RPBE//rev-vdW-DF2 gives the reaction CH3CH(CH3)OH* → CH3CH(CH3)O* + H* on Rh(111) precovered with 3.0 PF3 per nm² (1.01 nm² cell) a forward activation barrier from the adsorbed reactant of 1.05 eV and a transition-state energy relative to that on the clean surface, both referenced to the gas phase of 0.11 eV.

optB88-vdW//rev-vdW-DF2 predicts that CH3CH(CH3)OH* → CH3C(CH3)OH* + H* on Ru(0001) precovered with 1.3 dmpd nm⁻² (1.59 nm² cell, dmpd: 2,4-dimethylpentadienyl) (remark: the same calculation in rev-vdW-DF2 missed its lab check on clean surfaces' barriers) has a forward activation barrier from the adsorbed reactant of 0.94 eV.